Simulation summary

Task: estimate the transition-state theory on r2SCAN+rVV10 result for the reaction SiH2* → SiH* + H* (decomposition of an adsorbed fragment; the group's H moves to a surface Si atom that is bonded to its site) bridging neighbouring atoms of two dimers in one row (Si and Si) on otherwise clean Si(001)-(2×1) with one Ge substituent in the nearest equivalent top site unbonded to the site (slab model with a 2.36 nm² lateral cell) (remark: this method missed its lab check on barriers; the reference surface relaxed to a lower form).
Answer: log10 of the rate constant of crossing the barrier in s⁻¹ (400 °C) 6.0, log10 of the rate constant of crossing the barrier in s⁻¹ (600 °C) 7.7, log10 of the rate constant of crossing the barrier in s⁻¹ (800 °C) 8.7 and log10 of the rate constant of crossing the barrier in s⁻¹ (1000 °C) 9.4

Task: estimate the transition-state theory on RPBE//r2SCAN+rVV10 result for the reaction O-WF5* + H2O2 → O-WF4(OOH)* + HF (co-reactant's ligand exchange; following O-H* + WF6 → O-WF5* + HF; the grafted W is bonded to one O of the surface) on α-cristobalite SiO$_{2}$(101) surface with a single-silanol density of 4.9 nm⁻² (slab model with a 1.63 nm² lateral cell) (remark: r2SCAN+rVV10 missed its lab check on barriers; a lower path may exist; the products lie above the transition state).
Answer: log10 of the rate constant of crossing the barrier in s⁻¹ (from the adsorbed state, 300 °C) -0.2 and log10 of the rate constant of crossing the barrier in s⁻¹ (from the adsorbed state, 400 °C) 1.4

Task: estimate the transition-state theory on r2SCAN+rVV10 result for the reaction Cl* + H* → HCl(g) (recombinative desorption) at two top atoms that surface each other across a trough (Si-Cl and Si-H) on Si(110) surface with its remaining dangling bonds terminated by H (slab model with a 1.25 nm² lateral cell) (remark: this method missed its lab check on barriers; the products lie above the transition state).
Answer: log10 of the rate constant of crossing the barrier in s⁻¹ (400 °C) -7.5, log10 of the rate constant of crossing the barrier in s⁻¹ (600 °C) -2.5, log10 of the rate constant of crossing the barrier in s⁻¹ (800 °C) 0.6 and log10 of the rate constant of crossing the barrier in s⁻¹ (1000 °C) 2.8